DFT results

Calculations on Ni<sub>4</sub>MgSb (C2/m) (in the Ni<sub>4</sub>ZnSb lattice) with PBEsol yield a lowest optical phonon at the zone centre (negative if imaginary) of 30.92 cm⁻¹.

Calculations on MgAuZn<sub>2</sub>Se<sub>4</sub> (I-42m) with PET-OMAD-S (machine-learned potential) yield a lowest optical phonon at the zone centre (negative if imaginary) of 36.44 cm⁻¹.

Calculations on Ti2SiGeO8 (I-4m2) with SevenNet-0 (machine-learned potential) yield a lowest optical phonon at the zone centre (negative if imaginary) of 83.18 cm⁻¹.

Calculations on Fe<sub>6</sub>GaGe (P4/mmm) with MACE-MPA-0 (machine-learned potential) yield a lowest optical phonon at the zone centre (negative if imaginary) of 133.7 cm⁻¹.